First-principles data

MoO2(acac)2 adsorbed on Mo(321) precovered with 16.2 B per nm², 1.67 nm² cell, acac: acetylacetonate by RPBE//rev-vdW-DF2 (remark: the same calculation in rev-vdW-DF2 missed its lab check on clean surfaces; an adsorbed state may be short-lived; the clean surface was searched harder than the layer; it binds differently on the clean surface) → shift in adsorption energy vs. the clean surface (positive if weaker) 2.26 eV
CH$_3$OH adsorbate on Ru(10$\bar{1}$5) with a preadsorbed Me-amd density of 2.4 nm⁻², 1.69 nm² cell, Me-amd: N,N'-dimethylacetamidinate by rev-vdW-DF2 (remark: this method missed its lab check on clean surfaces; the clean surface's cell may differ in width) → shift in adsorption energy vs. the clean surface (positive if weaker) 0.33 eV